First-principles data

When antiperovskite Sc3AlC (Pm-3m) is calculated with r²SCAN, the Poisson's ratio (Voigt–Reuss–Hill average) is 0.167, the polycrystalline longitudinal sound velocity is 8.454 km s⁻¹, the polycrystalline shear wave velocity is 5.344 km s⁻¹ and the elastic Debye temperature θ$_D$ is 663.8 K.
We ran GGA-PBE on fcc Ir (Fm-3m) (remark: doubtful) and found that its Poisson's ratio (Voigt–Reuss–Hill average) is 0.235 and its polycrystalline longitudinal sound velocity is 5.425 km s⁻¹. In the lab, it shows a Poisson's ratio of 0.26 and a longitudinal speed of sound of 5.38 km/s (298 K).